DFT results

Compound & Symmetry & System & Functional & Result \\
\hline
SrPd4Bi2 & - & (001) film, about 11 Å thick (on the ordered crystal's own axes), with Sb for the outermost Bi & DFT (PBEsol) & nearest-neighbor distance averaged over all atoms 2.764 angstrom; height difference Δz between the highest and lowest atoms 9.113 angstrom; distance from a substituent to the closest unsubstituted atom of the slab 2.664 angstrom \\
Y6SiTe3S2 & No. 12 & (100) face, 10.0-Å-thick slab & r2SCAN meta-GGA & nearest-neighbor distance averaged over all atoms 2.795 angstrom; slab thickness d between the centres of the outermost atoms 9.335 angstrom; shortest interatomic distance d_min 2.635 angstrom \\
ordered K0.2Na0.8I & No. 71 & (100) face, 6.9-Å-thick slab & HSE06 hybrid DFT & nearest-neighbor distance averaged over all atoms 3.185 angstrom; slab thickness d between the centres of the outermost atoms 5.026 angstrom; shortest interatomic distance d_min 3.054 angstrom \\
MgTiIrGa & No. 216 & (110) face, 6.6-Å-thick slab & r2SCAN meta-GGA & nearest-neighbor distance averaged over all atoms 2.593 angstrom; slab thickness d between the centres of the outermost atoms 5.806 angstrom; shortest interatomic distance d_min 2.544 angstrom \\
CsHg2InSe4 & No. 23 & (100) face, 13.7-Å-thick slab & HSE06 hybrid DFT & nearest-neighbor distance averaged over all atoms 2.631 angstrom; slab thickness d between the centres of the outermost atoms 13.71 angstrom; shortest interatomic distance d_min 2.436 angstrom \\
WFe5Al4 & No. 123 & (101) face, 11.3-Å-thick slab & DFT (PBEsol) & nearest-neighbor distance averaged over all atoms 2.427 angstrom; slab thickness d between the centres of the outermost atoms 10.67 angstrom; shortest interatomic distance d_min 2.381 angstrom \\
Mo2PtPd6 & C2/m & (100) surface, 11.0 Å film & r2SCAN meta-GGA & nearest-neighbor distance averaged over all atoms 2.654 angstrom; slab thickness d between the centres of the outermost atoms 10.18 angstrom; shortest interatomic distance d_min 2.561 angstrom \\
PbSnSe2 & No. 160 & atomically thin sheet, 2L & r²SCAN+rVV10 & nearest-neighbor distance averaged over all atoms 2.799 angstrom; height difference Δz between the highest and lowest atoms 13.68 angstrom; average interlayer distance d 8.242 angstrom \\
ZrAgAl & Cmcm & (010) surface, 8.0 Å film & r2SCAN meta-GGA & nearest-neighbor distance averaged over all atoms 2.706 angstrom; slab thickness d between the centres of the outermost atoms 6.677 angstrom; shortest interatomic distance d_min 2.578 angstrom \\
Ti2WAl & Fm-3m & (110) surface, 4.5 Å film & r2SCAN meta-GGA & nearest-neighbor distance averaged over all atoms 2.631 angstrom; slab thickness d between the centres of the outermost atoms 2.622 angstrom; shortest interatomic distance d_min 2.597 angstrom \\
Sc4IrCu2Zn & No. 166 & (10-10) face, 4.0-Å-thick slab & r2SCAN meta-GGA & nearest-neighbor distance averaged over all atoms 2.585 angstrom; slab thickness d between the centres of the outermost atoms 3.289 angstrom; shortest interatomic distance d_min 2.477 angstrom \\
ScNbGe & - & (001) slab, about 7 Å thick, orientation given in the ordered crystal's axes, with arsenic in place of the outermost scandium & DFT (PBEsol) & nearest-neighbor distance averaged over all atoms 2.747 angstrom; height difference Δz between the highest and lowest atoms 4.494 angstrom; distance from a substituent to the closest unsubstituted atom of the slab 2.751 angstrom \\
Ta2CN & No. 187 & (11-20) face, 8.9-Å-thick slab & r2SCAN meta-GGA & nearest-neighbor distance averaged over all atoms 2.141 angstrom; slab thickness d between the centres of the outermost atoms 7.236 angstrom; shortest interatomic distance d_min 2.020 angstrom \\
CdSbI & No. 11 & atomically thin sheet, 1 monolayer & rVV10 & nearest-neighbor distance averaged over all atoms 2.858 angstrom; height difference Δz between the highest and lowest atoms 8.426 angstrom; cell parameter a 4.342 angstrom; lattice parameter b 4.995 angstrom \\
1T'-WTe2 & P21/m & sheet, 3 layers & r²SCAN+D3(BJ) & nearest-neighbor distance averaged over all atoms 2.742 angstrom; height difference Δz between the highest and lowest atoms 18.43 angstrom; average interlayer distance d 7.141 angstrom \\
ordered Ba0.5Ca0.5ZnSn & No. 164 & (11-20) face, 7.0-Å-thick slab & DFT (PBEsol) & nearest-neighbor distance averaged over all atoms 2.889 angstrom; slab thickness d between the centres of the outermost atoms 5.046 angstrom; shortest interatomic distance d_min 2.683 angstrom \\
Co2Pt & No. 139 & (110) face, 9.3-Å-thick slab & DFT (PBEsol) & nearest-neighbor distance averaged over all atoms 2.415 angstrom; slab thickness d between the centres of the outermost atoms 7.522 angstrom; shortest interatomic distance d_min 2.306 angstrom \\
Ag3Cu & - & (0001) film, about 9 Å thick, with Mg for the outermost Ag & DFT (PBEsol) & nearest-neighbor distance averaged over all atoms 2.742 angstrom; height difference Δz between the highest and lowest atoms 7.081 angstrom; distance from a substituent to the closest unsubstituted atom of the slab 2.803 angstrom \\
Sr6SiSn2 & No. 189 & (10-10) face, 22.4-Å-thick slab & r2SCAN meta-GGA & nearest-neighbor distance averaged over all atoms 3.342 angstrom; slab thickness d between the centres of the outermost atoms 22.18 angstrom; shortest interatomic distance d_min 3.151 angstrom \\
GdAg2 & No. 139 & (001) face, 13.9-Å-thick slab & DFT (PBEsol) & nearest-neighbor distance averaged over all atoms 2.999 angstrom; slab thickness d between the centres of the outermost atoms 12.45 angstrom; shortest interatomic distance d_min 2.956 angstrom \\
Ni3In & P63/mmc & (0001) surface, 4.2 Å film & r2SCAN meta-GGA & nearest-neighbor distance averaged over all atoms 2.464 angstrom; slab thickness d between the centres of the outermost atoms 2.801 angstrom; shortest interatomic distance d_min 2.389 angstrom \\
Nb4SnC2P & No. 187 & (11-20) face, 6.5-Å-thick slab & r2SCAN meta-GGA & nearest-neighbor distance averaged over all atoms 2.276 angstrom; slab thickness d between the centres of the outermost atoms 5.392 angstrom; shortest interatomic distance d_min 2.086 angstrom \\
Fe4Pt4Ni & No. 139 & (100) face, 16.1-Å-thick slab & DFT (PBEsol) & nearest-neighbor distance averaged over all atoms 2.574 angstrom; slab thickness d between the centres of the outermost atoms 14.69 angstrom; shortest interatomic distance d_min 2.426 angstrom \\
Y6C2NTe3 & - & (010) slab, film thickness ca. 11 Å, Miller–Bravais indices {11-20} in the hexagonal parent, Se substitution at the outermost Te positions & DFT (PBEsol) & nearest-neighbor distance averaged over all atoms 2.490 angstrom; height difference Δz between the highest and lowest atoms 9.692 angstrom; distance from a substituent to the closest unsubstituted atom of the slab 2.980 angstrom \\